Crystal & Theory & Remark & Electronic dielectric constant ε$_{el}$ & Static dielectric constant ε$_0$ \\
\hline
amorphous Hf56Y34Ta10 oxide & r2SCAN+rVV10 & a learned potential made the glass & 4.21 & 20.6 \\
amorphous Na$_{0.34}$Si$_{0.34}$Al$_{0.32}$O$_{1.33}$ & r2SCAN+rVV10 & a learned potential made the glass & 2.32 & 6.46 \\
amorphous Si-N (44 at.% N, balance Si, mass density 2.637 g cm⁻³) & r2SCAN+rVV10 & a learned potential made the glass & 7.40 & 11.5 \\
amorphous hafnium aluminum oxynitride (Hf$_{0.51}$Al$_{0.49}$O$_{0.952}$N$_{0.535}$) & r2SCAN+rVV10 & a learned potential made the glass & 4.66 & 17.6 \\
amorphous Ge27Si5Se47Te21 & r2SCAN+rVV10 & a learned potential made the glass & 7.56 & 11.9 \\
amorphous Sn$_{0.79}$Al$_{0.21}$O$_{1.9}$ & r2SCAN+rVV10 & a learned potential made the glass & 4.01 & 13.4 \\
amorphous silicon boron oxynitride (Si$_{0.86}$B$_{0.14}$O$_{0.291}$N$_{1.093}$) & r2SCAN+rVV10 & a learned potential made the glass & 3.73 & 7.78 \\
amorphous Se$_{0.42}$Ge$_{0.3}$Te$_{0.28}$ & r2SCAN+rVV10 & a learned potential made the glass & 9.42 & 16.0 \\
amorphous Ti$_{0.6}$Si$_{0.2}$La$_{0.14}$Hf$_{0.06}$O$_{1.93}$ & r2SCAN+rVV10 & a learned potential made the glass & 4.46 & 20.3 \\
amorphous Al$_{0.66}$La$_{0.22}$Y$_{0.12}$O$_x$ & r2SCAN+rVV10 & a learned potential made the glass & 3.21 & 12.5 \\
amorphous Si$_{0.43}$Y$_{0.26}$Zr$_{0.24}$B$_{0.07}$O$_{1.84}$ & r2SCAN+rVV10 & a learned potential made the glass & 3.26 & 12.0 \\
amorphous hafnium lanthanum silicon aluminum oxynitride (Hf$_{0.58}$La$_{0.23}$Si$_{0.14}$Al$_{0.05}$O$_{0.744}$N$_{0.744}$) & r2SCAN+rVV10 & a learned potential made the glass & 5.31 & 21.6 \\